Relaxed structures from a DFT study of Ti substituting for Si at the metastable form of the coincidence interface of C54 TiSi2(001) with N-terminated wurtzite AlN(000-1)

They can include metastable forms and reference structures, such as a clean host or a free molecule. Learned potentials proposed many of the starting structures, and made any amorphous part.

A slab (Al36N36Si53Ti28, net moment 0.9 μB), relaxed in r2SCAN with the first 30 atoms held:
153
Lattice="9.5153 0 0 4.7153 8.2648 0 0 0 36.88" pbc="T T F"
N 11.171 5.067 13.536
N 3.264 2.288 13.556
N 4.846 5.055 13.551
N 8.016 5.071 13.63
N 9.573 7.799 13.648
N 6.41 7.801 13.685
N 6.425 2.31 13.767
N 9.617 2.317 13.761
N 12.746 7.788 13.779
Al 3.284 0.491 14.213
Al 4.761 3.267 14.203
Al 11.278 3.281 14.186
Al 6.401 5.943 14.205
Al 12.765 5.861 14.19
Al 9.617 5.959 14.163
Al 6.406 0.45 14.312
Al 9.639 0.461 14.348
Al 8.016 3.275 14.295
Si 3.304 4.128 16.388
Si 3.281 1.24 16.669
Si 5.774 5.519 16.674
Si 10.285 5.495 16.679
Si 0.882 0.023 16.814
Si 5.889 0.046 16.786
Ti 5.778 2.685 16.751
Ti 10.445 2.698 16.806
Si 8.1 3.957 16.783
Ti 8.064 6.863 16.813
Ti 12.829 6.898 16.798
Si 8.169 1.311 16.921
Ti 8.028 1.383 5.366
N 6.604 0.555 6.258
N 9.458 0.56 6.252
N 8.023 3.03 6.255
N 3.28 0.481 6.518
N 6.412 5.97 6.522
N 9.608 5.97 6.537
N 4.832 3.234 6.572
N 11.217 3.234 6.576
N 12.768 5.952 6.576
Al 8.01 5.097 6.818
Al 6.444 7.791 6.815
Al 9.55 7.791 6.817
Al 3.268 2.317 6.863
Al 4.827 5.048 6.863
Al 11.195 5.049 6.865
Al 6.317 2.369 7.003
Al 9.73 2.369 7.005
Al 12.754 7.673 7.003
N 8.005 4.994 8.781
N 6.357 7.841 8.775
N 9.628 7.845 8.781
N 3.266 2.293 8.882
N 6.467 2.281 8.862
N 9.579 2.281 8.864
N 4.841 5.056 8.882
N 11.18 5.056 8.888
N 12.752 7.846 8.862
Al 3.274 0.461 9.227
Al 6.423 5.98 9.22
Al 9.589 5.978 9.203
Al 4.843 3.223 9.27
Al 11.201 3.222 9.269
Al 12.768 5.97 9.269
Al 6.454 0.467 9.381
Al 9.618 0.466 9.384
Al 8.021 3.214 9.378
N 3.274 0.439 11.196
N 4.872 3.208 11.223
N 11.175 3.208 11.222
N 6.442 5.994 11.189
N 9.572 5.992 11.176
N 12.77 6.003 11.221
N 6.459 0.47 11.306
N 9.616 0.469 11.308
N 8.022 3.213 11.3
Al 3.266 2.286 11.635
Al 4.851 5.063 11.63
Al 11.169 5.066 11.608
Al 8.01 5.08 11.695
Al 6.423 7.801 11.739
Al 9.563 7.8 11.708
Al 6.425 2.309 11.778
Al 9.624 2.308 11.783
Al 12.755 7.794 11.793
Si 4.469 3.387 18.815
Ti 11.666 4.773 18.779
Ti 4.54 0.638 18.871
Si 2.231 2.041 18.875
Si 6.929 2.029 18.921
Si 9.271 3.378 18.926
Ti 6.906 4.779 18.888
Si 4.564 6.166 18.871
Si 9.326 6.17 18.888
Si 6.84 7.52 18.907
Si 11.614 7.512 18.917
Ti 9.311 0.638 19.021
Ti 6.935 0.632 21.045
Ti 2.163 0.651 21.036
Si 4.573 2.059 21
Si 2.116 3.392 21
Si 6.881 3.382 21.038
Ti 4.536 4.762 21.011
Ti 9.283 4.786 21.041
Si 11.705 6.134 21.005
Si 6.941 6.168 21.043
Si 9.232 7.526 21.032
Si 9.321 2.057 21.077
Si 4.484 7.475 21.075
Si 5.686 1.326 23.126
Ti 10.47 6.822 23.145
Si 0.947 1.327 23.162
Ti 3.351 2.717 23.162
Ti 8.107 2.725 23.186
Si 5.763 4.115 23.151
Si 10.533 4.102 23.158
Si 3.307 5.431 23.16
Si 8.061 5.439 23.182
Ti 5.71 6.833 23.181
Si 8.104 8.24 23.161
Si 12.863 8.232 23.171
Si 10.451 8.243 25.226
Si 3.303 1.341 25.324
Si 8.077 1.336 25.324
Ti 5.741 2.701 25.259
Ti 10.494 2.706 25.297
Si 5.734 5.423 25.31
Si 10.499 5.433 25.322
Ti 8.09 6.847 25.297
Ti 12.872 6.836 25.286
Si 5.691 8.261 25.273
Si 3.374 4.105 25.355
Si 8.154 4.1 25.367
Si 11.596 7.615 27.298
Ti 4.488 0.571 27.408
Si 6.831 1.898 27.406
Si 4.665 3.412 27.382
Si 4.698 6.199 27.426
Si 9.364 6.17 27.421
Si 6.774 7.633 27.407
Ti 9.25 0.652 27.495
Si 2.119 1.891 27.49
Si 9.465 3.43 27.452
Ti 6.971 4.803 27.55
Ti 11.732 4.866 27.629
Si 3.647 2.409 29.227
Si 8.075 2.647 29.196
Si 7.925 6.795 29.297
Si 12.953 7.014 29.342
Ti 4.635 4.728 29.502
Ti 10.413 7.361 29.466
Ti 9.351 4.787 29.564
Si 11.771 5.239 30.295

A slab (Al36N36Si54Ti27, net moment 5 μB), relaxed in r2SCAN with the first 30 atoms held:
153
Lattice="9.5153 0 0 4.7153 8.2648 0 0 0 36.88" pbc="T T F"
N 11.171 5.067 13.536
N 3.264 2.288 13.556
N 4.846 5.055 13.551
N 8.016 5.071 13.63
N 9.573 7.799 13.648
N 6.41 7.801 13.685
N 6.425 2.31 13.767
N 9.617 2.317 13.761
N 12.746 7.788 13.779
Al 3.284 0.491 14.213
Al 4.761 3.267 14.203
Al 11.278 3.281 14.186
Al 6.401 5.943 14.205
Al 12.765 5.861 14.19
Al 9.617 5.959 14.163
Al 6.406 0.45 14.312
Al 9.639 0.461 14.348
Al 8.016 3.275 14.295
Si 3.304 4.128 16.388
Si 3.281 1.24 16.669
Si 5.774 5.519 16.674
Si 10.285 5.495 16.679
Si 0.882 0.023 16.814
Si 5.889 0.046 16.786
Ti 5.778 2.685 16.751
Ti 10.445 2.698 16.806
Si 8.1 3.957 16.783
Ti 8.064 6.863 16.813
Ti 12.829 6.898 16.798
Si 8.169 1.311 16.921
N 9.623 0.468 6.489
N 4.851 3.222 6.545
N 3.276 0.47 6.571
N 6.452 0.468 6.555
N 8.028 3.221 6.562
N 11.194 3.221 6.564
N 6.423 5.978 6.56
N 9.595 5.976 6.553
N 12.765 5.974 6.577
Al 6.389 2.331 6.884
Al 9.648 2.256 6.859
Al 3.28 2.357 6.869
Al 4.872 5.013 6.87
Al 11.128 5.04 6.87
Al 8.029 5.102 6.868
Al 6.35 7.808 6.86
Al 9.583 7.754 6.884
Al 12.809 7.846 6.879
N 3.256 2.275 8.843
N 6.469 2.28 8.831
N 9.585 2.306 8.834
N 7.994 5.021 8.84
N 4.824 5.077 8.842
N 11.206 5.059 8.847
N 6.419 7.82 8.829
N 9.588 7.848 8.832
N 12.734 7.81 8.827
Al 4.855 3.214 9.22
Al 9.591 5.977 9.212
Al 3.273 0.462 9.322
Al 6.458 0.469 9.345
Al 9.618 0.471 9.276
Al 8.025 3.209 9.343
Al 11.184 3.212 9.254
Al 6.424 5.983 9.27
Al 12.765 5.989 9.316
N 3.276 0.451 11.238
N 4.869 3.211 11.191
N 11.18 3.212 11.207
N 6.431 5.988 11.211
N 9.585 5.987 11.178
N 12.769 5.999 11.233
N 6.462 0.471 11.29
N 9.614 0.468 11.264
N 8.021 3.21 11.288
Al 11.171 5.061 11.629
Al 3.268 2.3 11.652
Al 4.848 5.055 11.65
Al 8.012 5.07 11.689
Al 6.407 7.806 11.737
Al 9.575 7.801 11.713
Al 6.428 2.308 11.761
Al 9.62 2.301 11.757
Al 12.76 7.806 11.781
Si 4.47 3.388 18.814
Ti 11.666 4.774 18.78
Ti 4.54 0.639 18.87
Si 2.23 2.041 18.873
Si 6.93 2.029 18.922
Si 9.27 3.377 18.927
Ti 6.906 4.779 18.888
Si 4.564 6.165 18.871
Si 9.326 6.169 18.887
Si 6.84 7.519 18.906
Si 11.614 7.512 18.918
Ti 9.31 0.637 19.023
Ti 6.937 0.632 21.047
Ti 2.162 0.653 21.033
Si 4.573 2.059 21
Si 2.113 3.394 20.999
Si 6.881 3.383 21.04
Ti 4.535 4.761 21.012
Ti 9.28 4.789 21.042
Si 11.705 6.133 21.004
Si 6.936 6.169 21.044
Si 9.232 7.529 21.026
Si 9.323 2.057 21.078
Si 4.485 7.475 21.078
Si 5.692 1.334 23.127
Ti 10.464 6.823 23.135
Si 0.949 1.317 23.163
Ti 3.348 2.72 23.156
Ti 8.107 2.723 23.186
Si 5.76 4.11 23.157
Si 10.525 4.099 23.152
Si 3.308 5.436 23.16
Si 8.055 5.442 23.181
Ti 5.71 6.828 23.19
Si 8.098 8.235 23.154
Si 12.865 8.227 23.178
Si 10.451 8.242 25.212
Si 3.305 1.327 25.279
Si 8.071 1.333 25.327
Ti 5.716 2.703 25.274
Ti 10.48 2.702 25.282
Si 3.373 4.114 25.339
Si 5.724 5.406 25.325
Si 10.479 5.442 25.297
Ti 12.878 6.828 25.296
Ti 8.083 6.856 25.305
Si 5.694 8.256 25.293
Si 8.128 4.102 25.364
Si 11.595 7.634 27.271
Ti 4.482 0.559 27.381
Si 6.788 1.912 27.415
Si 4.521 3.3 27.45
Si 9.427 3.443 27.4
Si 9.374 6.16 27.428
Si 6.777 7.62 27.443
Ti 9.251 0.655 27.497
Si 2.173 1.941 27.463
Si 4.734 6.173 27.459
Ti 6.96 4.776 27.569
Ti 11.725 4.91 27.558
Si 8.075 2.621 29.185
Si 7.96 6.73 29.317
Si 12.968 6.992 29.299
Si 4.652 2.035 29.535
Si 2.279 3.165 29.544
Ti 4.58 4.624 29.545
Ti 10.42 7.474 29.465
Ti 9.407 4.702 29.571
Si 11.718 5.353 30.39
